Computed values

Task: estimate the r²SCAN result for C15 HfCr$_{2}$.
Answer: Poisson's ratio (Voigt–Reuss–Hill average) 0.342, speed of sound (longitudinal, polycrystalline) 5.279 km/s, transverse acoustic velocity v$_{T}$ in polycrystalline form 2.588 km/s and θ$_{D}$ from the mean sound velocity 353.8 K

Q: What does GGA-PBEsol give for Ca$_{3}$MgN [Pm-3m]?
A: The Poisson's ratio (Voigt–Reuss–Hill average) is 0.221, the speed of sound (longitudinal, polycrystalline) is 6.320 km/s, the transverse acoustic velocity v$_{T}$ in polycrystalline form is 3.784 km/s and the θ$_{D}$ from the mean sound velocity is 430.4 K.

Q: What does DFT-LDA give for NbIrSi [F-43m]?
A: The Poisson's ratio (Voigt–Reuss–Hill average) is 0.324, the speed of sound (longitudinal, polycrystalline) is 5.783 km/s, the transverse acoustic velocity v$_{T}$ in polycrystalline form is 2.953 km/s and the θ$_{D}$ from the mean sound velocity is 385.4 K.

Q: What does r²SCAN give for HfCo$_{4}$Zn [F-43m] (remark: doubtful)?
A: The Poisson's ratio (Voigt–Reuss–Hill average) is 0.456, the speed of sound (longitudinal, polycrystalline) is 4.323 km/s, the transverse acoustic velocity v$_{T}$ in polycrystalline form is 1.229 km/s and the θ$_{D}$ from the mean sound velocity is 178.4 K.